We ran PBE on CaHfN₂ (space group R3̄m, #166) and found that its average volume per atom is 13.2 Å³ per atom.
We ran r2SCAN+rVV10 on FeOF (space group Pmmn, #59) and found that its maximum local magnetic moment is 3.83 μ_B, its μ0M is 0.00 T and its ferromagnetic stabilization energy relative to the lowest competing magnetic order is -195 meV per magnetic atom. In the lab, FeOF (tetragonal, P42/mnm) shows an ordered moment of 4.8 μB (for Fe, neutron diffraction).
When Na2CdPb (space group Cmcm) is calculated with r2SCAN, the ΔHf is -0.22 eV/atom.
When KReO₂F₄ (space group P4̄2₁m, #113) is calculated with r2SCAN+rVV10, the average volume per atom is 17.2 Å³ per atom.